First-principles data

[PBEsol on r2SCAN geometries] Ti2AlC in P63/mmc, interstitial Ni (remark: not checked against measurements): solution energy of Ni relative to bulk Ni = 0.00 eV
[PBEsol on rescaled r2SCAN geometries] ditantalum nitride in P-31m, argon interstitial defect, energetically most favorable site, chemical potential taken from gaseous Ar (remark: not checked against measurements; the lowest interstitial has a host atom off its site, which may take a high barrier to reach; in the undisturbed crystal it would dissolve less, bind to vacancies more strongly and perhaps move faster): dissolution energy neglecting zero-point vibrations = 11.54 eV, ΔE_sol (with r2SCAN ZPE correction) = 11.59 eV
[optB86b-vdW on r2SCAN geometries] palladium silicide in P-62m, indium dopant on a silicon site, lowest of the nonequivalent sites, elemental-reference or zero-vacancy-energy bounds for the rich limits, equilibrium with other compounds disregarded (remark: not checked against measurements): solution energy of In under Pd-rich conditions, relative to bulk In = -1.40 eV, solution energy of In under Si-rich conditions, relative to bulk In = 0.62 eV
[optB86b-vdW on r2SCAN geometries] hafnium diboride in P6/mmm, niobium interstitial defect (remark: not checked against measurements; may not be converged with the cell's size; it pushes an atom of B off its site): solution energy of Nb relative to bulk Nb = 14.09 eV
[r2SCAN+rVV10 on r2SCAN geometries] one excess W atom in hydrogenated a-SiN at 20 at.% H, in charge state +4, EF = (E_VBM + E_CBM)/2, averaged over the most favourable site per cell (remark: not checked against measurements; the glass is a bond-switching model; the guest binds to a flaw of the glass in some cells): solution energy referenced to bulk W = 8.60 eV, formation energy with μ_W set to the energy of an isolated W atom = 0.25 eV
[RPBE on r2SCAN geometries] ruthenium monosilicide in Pm-3m, lanthanum dopant on a silicon site (remark: not checked against measurements): heat of solution of lanthanum (references: bulk La and bulk Si) = 3.01 eV
[optB86b-vdW on r2SCAN geometries] titanium disilicide in Cmcm, iron dopant on a silicon site, lowest of the nonequivalent sites, elemental-reference or zero-vacancy-energy bounds for the rich limits, equilibrium with other compounds disregarded (remark: not checked against measurements): solution energy of Fe under Ti-rich conditions, relative to bulk Fe = -0.22 eV, solution energy of Fe under Si-rich conditions, relative to bulk Fe = 0.63 eV
[r2SCAN+rVV10] non-crystalline As2Se3, one HF molecule, guest in the most stable position of one cell, its centre 2.96 Å from the nearest atom of the empty glass, nearest guest–host pair H–Se at 2.20 Å (remark: not checked against measurements; a learned potential made the glass): binding energy of the dissolved species in the host (free gas as zero, negative if bound) = -0.56 eV, ΔZPE of dissolution = 0.05 eV
[r2SCAN+rVV10] non-crystalline ZrO2, one triplet O2 molecule, guest in the most stable position of one cell, its centre 1.92 Å from the nearest atom of the empty glass, nearest guest–host pair O–Zr at 2.37 Å (remark: not checked against measurements; a learned potential made the glass; the search can miss sites where the gas takes an electron or reacts): binding energy of the dissolved species in the host (free gas as zero, negative if bound) = 0.79 eV, ΔZPE of dissolution = 0.06 eV
[DFT-r2SCAN] rhodium aluminide in Pm-3m, molybdenum dopant on an aluminum site (remark: not checked against measurements): heat of solution of molybdenum (references: bulk Mo and bulk Al) = 3.67 eV
[optB86b-vdW on r2SCAN geometries] hafnium carbide in Fm-3m, silicon dopant on a carbon site, rich limits from the elemental reference phases or the onset of spontaneous vacancy formation, neglecting secondary compound phases (remark: not checked against measurements): solution energy of Si under Hf-rich conditions, relative to bulk Si = 1.74 eV, solution energy of Si under C-rich conditions, relative to bulk Si = 3.16 eV
[RPBE on r2SCAN geometries] tungsten disilicide in I4/mmm, iridium dopant on a silicon site (remark: not checked against measurements; may not be converged with the cell's size): heat of solution of iridium (references: bulk Ir and bulk Si) = 2.38 eV
[DD-PBE0 on r2SCAN geometries] interstitial Rh atom in normal-density a-SiO2 generated by bond switching, in charge state -1, EF = (E_VBM + E_CBM)/2, averaged over the most favourable site per cell (remark: not checked against measurements; the glass is a bond-switching model): formation energy with μ_Rh set to the energy of an isolated Rh atom = 1.97 eV
[RPBE on r2SCAN geometries] OsAl in Pm-3m, tin dopant on an osmium site, rich limits from the elemental reference phases or the onset of spontaneous vacancy formation, neglecting secondary compound phases (remark: not checked against measurements): solution energy of Sn under Os-rich conditions, relative to bulk Sn = 1.37 eV, solution energy of Sn under Al-rich conditions, relative to bulk Sn = 0.65 eV
[HSE06 on r2SCAN geometries] an extra Mg atom in amorphous HfO2, charge +2, Fermi level at mid-gap, mean over cells' lowest sites (remark: not checked against measurements; a learned potential made the glass; the glass settled further in some cells): formation energy with μ_Mg set to the energy of an isolated Mg atom = -4.56 eV
[r2SCAN+rVV10 on rescaled r2SCAN geometries] MoN in Pnma, F trapped at a vacancy of N, F next to 6 Mo and 2 N, including the vacancy's formation, F taken from HF with release of H2, removed N referred to the pure element (remark: not checked against measurements; the defect's cell may have distorted, which slightly raises its energy): dissolution energy neglecting zero-point vibrations = 2.86 eV, ΔE_sol (with r2SCAN ZPE correction) = 2.80 eV
[PBEsol on r2SCAN geometries] Ti2CN in I41/amd, germanium dopant on a carbon site, alloy with ordered site occupancies (remark: not checked against measurements): heat of solution of germanium (references: bulk Ge, diamond-phase carbon) = 4.48 eV
[RPBE on r2SCAN geometries] Mo3Al in Pm-3n, antimony dopant on an aluminum site, rich limits from the elemental reference phases or the onset of spontaneous vacancy formation, neglecting secondary compound phases (remark: not checked against measurements): solution energy of Sb under Mo-rich conditions, relative to bulk Sb = 0.35 eV, solution energy of Sb under Al-rich conditions, relative to bulk Sb = 1.27 eV
[DFT-r2SCAN] Al in Fm-3m, Mo on Al's site (remark: not checked against measurements): solution energy of Mo relative to bulk Mo = -0.89 eV
[PBEsol on r2SCAN geometries] Ti interstitial in a-SiO2, in charge state +3, EF = (E_VBM + E_CBM)/2, averaged over the most favourable site per cell (remark: not checked against measurements; a learned potential made the glass): solution energy referenced to bulk Ti = 3.87 eV, formation energy with μ_Ti set to the energy of an isolated Ti atom = -1.95 eV
[RPBE on r2SCAN geometries] molybdenum phosphide in P-6m2, cadmium interstitial defect (remark: not checked against measurements; it pushes an atom of P off its site): solution energy of Cd relative to bulk Cd = 7.74 eV
[rev-vdW-DF2 on r2SCAN+rVV10 geometries] non-crystalline TiSi2O6, one H2O molecule, guest in the most stable position of one cell, its centre 2.46 Å from the nearest atom of the empty glass, nearest guest–host pair H–O at 2.10 Å (remark: not checked against measurements; a learned potential made the glass; bonds of the glass change): binding energy of the dissolved species in the host (free gas as zero, negative if bound) = -0.95 eV
[PBEsol on rescaled r2SCAN geometries] molybdenum disilicide in I4/mmm, hydrogen trapped by the silicon vacancy, H coordinated by 1 Mo and 4 Si, vacancy formation energy included, H referenced to H2 gas and removed Si to elemental Si (remark: not checked against measurements; vacancy energies converge slowly with the cell's size in this crystal): dissolution energy neglecting zero-point vibrations = 2.07 eV, ΔE_sol (with r2SCAN ZPE correction) = 2.09 eV
[optB86b-vdW on r2SCAN geometries] Mo3Si in Pm-3n, interstitial Au (remark: not checked against measurements; it pushes an atom of Si off its site): solution energy of Au relative to bulk Au = 6.99 eV